DFT results

We ran PET-OMat-S (machine-learned potential) on ScBN<sub>2</sub> [R3m] and found that its min. optical phonon freq. at Γ (imag. as negative) is -109.0 cm-1.
When tetragonal cesium superoxide [I4/mmm] ((001) plane strained biaxially by -3.6%, remaining dimensions unchanged) is calculated with LDA, the min. optical phonon freq. at Γ (imag. as negative) is 187.1 cm-1.
We ran SevenNet-0 (machine-learned potential) on Sn<sub>3</sub>HfTi<sub>2</sub>O<sub>9</sub> [P4mm] and found that its min. optical phonon freq. at Γ (imag. as negative) is -46.27 cm-1.
When InGaNAs [P3m1] is calculated with GGA-PBE, the min. optical phonon freq. at Γ (imag. as negative) is 67.29 cm-1.
When SiSSe [P3m1] (fixed GeSSe cell) is calculated with PBE+D3(BJ), the min. optical phonon freq. at Γ (imag. as negative) is 172.8 cm-1.
We ran PET-OMat-S (machine-learned potential) on ScPdC<sub>2</sub> [P4/nmm] and found that its min. optical phonon freq. at Γ (imag. as negative) is -122.9 cm-1.
When ZrN [P63/mmc] (+1% uniaxial strain along [0001], other dimensions held) is calculated with SevenNet-l3i5 (machine-learned potential), the min. optical phonon freq. at Γ (imag. as negative) is 164.0 cm-1.
When alpha-tin monoxide (+0.5% (001) biaxial strain) is calculated with r2SCAN+rVV10, the min. optical phonon freq. at Γ (imag. as negative) is 115.8 cm-1.
We ran PET-OMat-S (machine-learned potential) on CdMg<sub>2</sub>CoO<sub>4</sub> [Pm] and found that its min. optical phonon freq. at Γ (imag. as negative) is 77.47 cm-1.
We ran MACE-MPA-0+D3(BJ) (machine-learned potential) on Ge5SiN8 [R-3m] and found that its min. optical phonon freq. at Γ (imag. as negative) is 162.6 cm-1.
When hcp rhodium [P6<sub>3</sub>/mmc] is calculated with GGA-PBEsol, the min. optical phonon freq. at Γ (imag. as negative) is 159.3 cm-1.
When ordered CdS<sub>0.5</sub>Se<sub>0.5</sub> [P-4m2] is calculated with PET-MAD-S 1.6 (machine-learned potential), the min. optical phonon freq. at Γ (imag. as negative) is 48.06 cm-1.
When strontium zirconate [Pm-3m] (fixed SrTiO<sub>3</sub> cell) is calculated with PET-OMAD-S+D3(BJ) (machine-learned potential), the min. optical phonon freq. at Γ (imag. as negative) is -204.1 cm-1.
We ran GFN1-xTB (tight binding) on Ti<sub>4</sub>TaC<sub>5</sub> [R-3m] and found that its min. optical phonon freq. at Γ (imag. as negative) is 103.7 cm-1.
We ran GGA-PBE on K3Cl2Br [P-3m1] (+1% biaxial strain in the (0001) plane) and found that its min. optical phonon freq. at Γ (imag. as negative) is 80.57 cm-1.
When ordered Ge<sub>0.75</sub>Si<sub>0.25</sub> [P-4m2] (uniaxial [001] strain of +2%, laterally clamped) is calculated with Tersoff (force field), the min. optical phonon freq. at Γ (imag. as negative) is 170.4 cm-1.
When ZrIn<sub>3</sub>N<sub>4</sub> [Pm-3m] is calculated with MACE-MPA-0 (machine-learned potential), the min. optical phonon freq. at Γ (imag. as negative) is 79.09 cm-1.
When TeSO<sub>6</sub> [R-3] is calculated with GGA-PBEsol, the min. optical phonon freq. at Γ (imag. as negative) is 242.3 cm-1, the ⟨ε<sub>∞</sub>⟩ is 6.324 and the directionally averaged long-wavelength refractive index is 2.515.
When ordered Ga<sub>0.5</sub>Al<sub>0.5</sub>BN<sub>2</sub> [Cm] is calculated with GGA-PBEsol, the min. optical phonon freq. at Γ (imag. as negative) is 188.5 cm-1, the ⟨ε<sub>∞</sub>⟩ is 5.154 and the directionally averaged long-wavelength refractive index is 2.270.
We ran PET-MAD-S 1.6 (machine-learned potential) on ordered LiBeAs<sub>0.5</sub>Sb<sub>0.5</sub> [P-6m2] and found that its min. optical phonon freq. at Γ (imag. as negative) is 59.24 cm-1.
We ran LDA on Sn3Si5 [P-43m] and found that its min. optical phonon freq. at Γ (imag. as negative) is 71.62 cm-1.
We ran PET-OMat-S (machine-learned potential) on ordered Sn<sub>0.3</sub>Si<sub>0.7</sub> [R3m] and found that its min. optical phonon freq. at Γ (imag. as negative) is 45.27 cm-1.
When Sb<sub>3</sub>AsSe<sub>3</sub> [R3m] is calculated with r²SCAN, the min. optical phonon freq. at Γ (imag. as negative) is 34.13 cm-1.
We ran MACE-MPA-0 (machine-learned potential) on Ba2HgZnO4 [P4/mmm] (-2% biaxial strain in the (001) plane) and found that its min. optical phonon freq. at Γ (imag. as negative) is 51.83 cm-1.